Calculated properties

1. Hf4Cu3Bi (I4/mmm), (001) surface: r2SCAN (remark: on (001), next to Bi) energy of H2's fragments side by side in r2SCAN 2.91 eV
2. RaNiC2 (P4/nmm), (100) surface: r2SCAN (remark: on (100), next to Ni) energy of H2's fragments side by side in r2SCAN -0.63 eV
3. Er6IrI10 (#2), (010) slab: r2SCAN (remark: on (010), next to Er and Ir) energy of H2's fragments side by side in r2SCAN 0.03 eV
4. LuBiO2 (R-3m), (01-12) surface: r2SCAN (remark: on (01−12), next to Bi, Lu and O) energy of H2's fragments side by side in r2SCAN 0.18 eV
5. YB (#166), (0001) slab: r2SCAN (remark: on (0001), next to Y) energy of H2's fragments side by side in r2SCAN -2.15 eV
6. Ni4Cu7Zn (#173), (0001) slab: r2SCAN (remark: on the NiCuZn side of (0001), next to Cu and Ni) energy of H2's fragments side by side in r2SCAN -0.77 eV
7. YNi7O12 (#204), (110) slab: r2SCAN (remark: on the second side of (110), next to Ni and O) energy of H2's fragments side by side in r2SCAN -1.27 eV
8. Na6Bi2O (#148), (10-14) slab: r2SCAN (remark: on (10−14), next to Na and O) energy of H2's fragments side by side in r2SCAN -0.56 eV
9. HgS8 (#5), (100) slab: r2SCAN (remark: on (100), next to S) energy of H2's fragments side by side in r2SCAN -1.97 eV
10. Sr3Si2C12 (#187), (0001) slab: r2SCAN (remark: on the Sr side of (0001), next to Sr) energy of H2's fragments side by side in r2SCAN -1.66 eV
11. NiSn3As4 (#121), (112) slab: r2SCAN (remark: on the NiSn3 side of (112), next to Ni) energy of H2's fragments side by side in r2SCAN 0.32 eV
12. Ru2SnTe (#31), (101) slab: r2SCAN (remark: on the Te side of (101), next to Ru) energy of H2's fragments side by side in r2SCAN -0.73 eV